DFT results

Task: estimate the RPBE result for orthorhombic ordered Ta0.5Nb0.5VO5 (Amm2, #38) (remark: doubtful: it includes the strain energy of another functional's geometry).
Answer: energy of mixing from Ta3NbO10 and V3NbO10 in the Amm2 structure 16.63 meV/atom